DFT results

At the PBE+D3 level, β-Si3N4 [P63/m] (-1% biaxial strain in the (0001) plane) shows a calculated bandgap energy of 4.05 eV. Measurements on unstrained Si3N4 (amorphous) find a band gap of 5.0 eV (approximate value).
According to HSE06@PBE, otavite (CdCO3) [R-3c] has a calculated bandgap energy of 4.61 eV.